When the (201) BaSm₂Te₄ surface (Pnma) is calculated with DFT (r2SCAN) (remark: perhaps lowered by a distortion), the surface energy σ is 0.55 J m-2. We ran DFT (r2SCAN) on Ba₂MoO₄ (I4/mmm) (non-spin-polarized) and found that its ΔEf is -2.67 eV per atom. We ran RPBE on the (101̄4) ordered Hf₀.₅Zr₀.₅C surface (R3̄m) and found that its H adsorption energy (RPBE) is -0.47 eV. We ran HSEsol on CaCd₁₅Zn₁₆Se₃₂ (I4̄m2) and found that its magnetic moment is 0.00 Bohr magnetons per atom. When Y₃IrO₆ (R3̄) is calculated with G0W0 with the Bethe-Salpeter equation (from r²SCAN), the calculated G0W0+BSE optical gap is 2.34 eV, the lowest direct excitonic transition energy from G₀W₀ and the Bethe–Salpeter equation is 2.34 eV and the calculated exciton binding energy included in the optical gap is 1.84 eV. When the (100) surface of Mg3CdTe4 (P-43m) is calculated with DFT (r2SCAN), the surface energy σ is 0.52 J m-2. When ordered Hg₀.₅Cd₀.₅Te (P4̄m2) is calculated with HSEsol, the ΔEf is -0.40 eV per atom. When the (201) Hf₂Ti₃C₄ surface (C2/m) is calculated with DFT (r2SCAN), the surface energy σ is 2.51 J m-2. When Mn₇As₁₀O₁₈Cl₈ (P1̄) is calculated with r²SCAN+U+rVV10 (remark: the magnetic order is undecided), the largest atomic magnetic moment is 4.27 Bohr magnetons. When the (0001) La₂O surface (R3̄m) is calculated with DFT (r2SCAN), the r²SCAN adsorption energy E_ads of molecularly adsorbed NH₃ is -0.74 eV. When Cd2GeSiP4 (I-4) is calculated with DD-RSH-CAM with spin-orbit coupling, the calculated E_gap is 2.09 eV. We ran DFT (r2SCAN) on Pd25Ge9 (P-3) and found that its bulk modulus is 170 GPa.